Relaxed structures from a DFT study of a neutral Te atom on Si's site in Br-covered Si(001)-2×1

They can include metastable forms and reference structures, such as a clean host or a free molecule. Learned potentials proposed many of the starting structures, and made any amorphous part.

A slab (Br15H32Si223Te, net moment 0.7 μB), relaxed in r2SCAN+rVV10 with the first 64 atoms held:
271
Lattice="15.3748 0 0 0 15.3748 0 0 0 32.5" pbc="T T F"
H 1.133 1.922 6
H 2.711 1.922 6
H 4.977 1.922 6
H 6.554 1.922 6
H 8.82 1.922 6
H 10.398 1.922 6
H 12.664 1.922 6
H 14.242 1.922 6
H 1.133 5.766 6
H 2.711 5.766 6
H 4.977 5.766 6
H 6.554 5.766 6
H 8.82 5.766 6
H 10.398 5.766 6
H 12.664 5.766 6
H 14.242 5.766 6
H 1.133 9.609 6
H 2.711 9.609 6
H 4.977 9.609 6
H 6.554 9.609 6
H 8.82 9.609 6
H 10.398 9.609 6
H 12.664 9.609 6
H 14.242 9.609 6
H 1.133 13.453 6
H 2.711 13.453 6
H 4.977 13.453 6
H 6.554 13.453 6
H 8.82 13.453 6
H 10.398 13.453 6
H 12.664 13.453 6
H 14.242 13.453 6
Si 0 1.922 6.968
Si 3.844 1.922 6.968
Si 7.687 1.922 6.968
Si 11.531 1.922 6.968
Si 0 5.766 6.968
Si 3.844 5.766 6.968
Si 7.687 5.766 6.968
Si 11.531 5.766 6.968
Si 0 9.609 6.968
Si 3.844 9.609 6.968
Si 7.687 9.609 6.968
Si 11.531 9.609 6.968
Si 0 13.453 6.968
Si 3.844 13.453 6.968
Si 7.687 13.453 6.968
Si 11.531 13.453 6.968
Si 0 0 8.327
Si 3.844 0 8.327
Si 7.687 0 8.327
Si 11.531 0 8.327
Si 0 3.844 8.327
Si 3.844 3.844 8.327
Si 7.687 3.844 8.327
Si 11.531 3.844 8.327
Si 0 7.687 8.327
Si 3.844 7.687 8.327
Si 7.687 7.687 8.327
Si 11.531 7.687 8.327
Si 0 11.531 8.327
Si 3.844 11.531 8.327
Si 7.687 11.531 8.327
Si 11.531 11.531 8.327
Si 1.922 0 9.681
Si 5.766 0 9.687
Si 9.609 0 9.681
Si 13.453 0 9.686
Si 1.922 3.844 9.681
Si 5.766 3.844 9.687
Si 9.609 3.843 9.681
Si 13.453 3.844 9.686
Si 1.922 7.687 9.681
Si 5.766 7.687 9.687
Si 9.609 7.687 9.681
Si 13.453 7.687 9.687
Si 1.922 11.531 9.681
Si 5.766 11.532 9.687
Si 9.609 11.531 9.681
Si 13.453 11.531 9.687
Si 1.922 1.922 11.037
Si 5.765 1.922 11.049
Si 9.609 1.922 11.038
Si 13.453 1.922 11.048
Si 1.922 5.765 11.038
Si 5.765 5.765 11.048
Si 9.609 5.765 11.038
Si 13.453 5.765 11.048
Si 1.922 9.609 11.038
Si 5.765 9.609 11.048
Si 9.609 9.609 11.038
Si 13.453 9.61 11.048
Si 1.922 13.453 11.037
Si 5.765 13.453 11.049
Si 9.609 13.453 11.038
Si 13.453 13.453 11.048
Si 0.007 1.921 12.4
Si 3.837 1.921 12.402
Si 7.694 1.921 12.402
Si 11.525 1.921 12.401
Si 0.006 5.765 12.402
Si 3.837 5.765 12.402
Si 7.694 5.765 12.402
Si 11.525 5.765 12.401
Si 0.006 9.61 12.402
Si 3.837 9.61 12.402
Si 7.693 9.61 12.402
Si 11.525 9.61 12.401
Si 0.007 13.454 12.401
Si 3.837 13.453 12.402
Si 7.694 13.454 12.402
Si 11.525 13.453 12.401
Si 0.01 0.001 13.759
Si 3.832 0 13.762
Si 7.698 0 13.762
Si 11.522 0 13.76
Si 0.01 3.842 13.759
Si 3.833 3.843 13.761
Si 7.697 3.843 13.761
Si 11.522 3.843 13.76
Si 0.009 7.688 13.759
Si 3.832 7.688 13.76
Si 7.697 7.687 13.76
Si 11.522 7.687 13.759
Si 0.01 11.533 13.759
Si 3.833 11.532 13.761
Si 7.697 11.532 13.76
Si 11.522 11.532 13.76
Si 1.92 0.001 15.142
Si 5.764 0 15.1
Si 9.611 0 15.141
Si 13.454 0 15.098
Si 1.92 3.843 15.14
Si 5.765 3.842 15.098
Si 9.61 3.842 15.14
Si 13.454 3.841 15.098
Si 1.92 7.688 15.141
Si 5.764 7.688 15.098
Si 9.61 7.687 15.139
Si 13.453 7.687 15.098
Si 1.92 11.533 15.14
Si 5.765 11.533 15.098
Si 9.609 11.533 15.139
Si 13.454 11.533 15.098
Si 5.764 5.764 16.447
Si 13.455 5.763 16.447
Si 5.763 9.611 16.447
Si 13.455 9.611 16.447
Si 1.92 1.922 16.512
Si 5.764 1.921 16.451
Si 9.611 1.921 16.51
Si 13.453 1.92 16.451
Si 1.919 5.765 16.508
Si 9.611 5.764 16.506
Si 1.919 9.611 16.508
Si 9.611 9.61 16.506
Si 1.919 13.453 16.51
Si 5.764 13.454 16.451
Si 9.611 13.454 16.509
Si 13.453 13.455 16.451
Si 3.874 1.922 17.839
Si 7.656 1.917 17.837
Si 11.565 1.918 17.84
Si 15.341 1.92 17.842
Si 3.872 5.765 17.835
Si 7.657 5.761 17.831
Si 11.564 5.761 17.834
Si 15.343 5.763 17.839
Si 3.873 9.614 17.835
Si 7.656 9.612 17.831
Si 11.566 9.615 17.833
Si 15.341 9.609 17.84
Si 3.871 13.457 17.838
Si 7.658 13.456 17.836
Si 11.563 13.458 17.84
Si 15.342 13.452 17.841
Si 3.885 0.002 19.199
Si 7.641 -0.001 19.203
Si 11.572 0 19.205
Si 15.327 -0.001 19.2
Si 3.885 3.846 19.198
Si 7.643 3.84 19.191
Si 11.583 3.841 19.197
Si 15.327 3.843 19.2
Si 3.88 7.689 19.188
Si 7.641 7.687 19.183
Si 11.59 7.688 19.18
Si 15.33 7.686 19.197
Si 3.883 11.535 19.196
Si 7.643 11.532 19.191
Si 11.582 11.534 19.197
Si 15.327 11.529 19.2
Si 9.621 7.686 20.429
Si 1.92 0 20.466
Si 1.917 3.843 20.466
Si 9.609 3.828 20.455
Si 1.922 7.687 20.464
Si 1.917 11.534 20.466
Si 9.608 11.545 20.456
Si 9.605 15.373 20.474
Si 5.76 0.002 20.65
Si 5.772 3.833 20.641
Si 5.76 7.69 20.628
Si 13.45 7.688 20.648
Si 5.77 11.542 20.638
Si 13.449 0 20.651
Si 13.455 3.841 20.655
Si 13.454 11.529 20.655
Si 9.636 5.768 21.745
Si 9.632 9.606 21.749
Si 1.917 1.922 21.795
Si 9.602 1.923 21.804
Si 1.917 5.766 21.79
Si 1.915 9.61 21.79
Si 9.601 13.45 21.802
Si 1.917 13.454 21.794
Si 5.757 1.921 22.045
Si 13.452 1.919 22.046
Si 5.744 5.768 22.016
Si 13.464 5.773 22.049
Si 5.741 9.61 22.012
Si 13.462 9.6 22.048
Si 5.756 13.455 22.045
Si 13.451 13.454 22.047
Si 7.8 5.679 23.177
Si 7.792 9.699 23.179
Si 0.093 1.921 23.287
Si 3.741 1.92 23.285
Si 7.77 1.914 23.29
Si 11.433 1.908 23.284
Si 11.422 5.728 23.268
Si 0.106 5.776 23.302
Si 3.744 5.754 23.276
Si 0.104 9.603 23.303
Si 3.743 9.62 23.274
Si 11.422 9.639 23.268
Si 0.093 13.457 23.286
Si 3.74 13.454 23.285
Si 7.77 13.461 23.288
Si 11.431 13.459 23.284
Si 0.715 0.001 24.499
Si 3.126 -0.001 24.497
Si 8.402 -0.001 24.504
Si 0.71 3.842 24.494
Si 3.121 3.84 24.498
Si 8.399 3.831 24.484
Si 10.803 3.82 24.496
Si 0.761 7.689 24.523
Si 3.178 7.687 24.475
Si 10.914 7.682 24.462
Si 0.709 11.536 24.494
Si 3.12 11.536 24.498
Si 8.396 11.546 24.486
Si 10.8 11.549 24.495
Si 10.812 15.37 24.499
Te 8.261 7.685 24.795
Br 4.11 7.685 26.505
Br 11.684 7.686 26.54
Br 3.871 -0.001 26.591
Br 7.681 0.003 26.608
Br 15.366 0.002 26.601
Br 3.828 3.844 26.607
Br 15.332 3.846 26.587
Br 11.515 3.853 26.601
Br 7.621 4.045 26.563
Br 7.623 11.331 26.566
Br 3.829 11.526 26.605
Br 11.513 11.513 26.6
Br 15.331 11.535 26.587
Br 11.56 15.372 26.592
Br 0.113 7.689 26.652
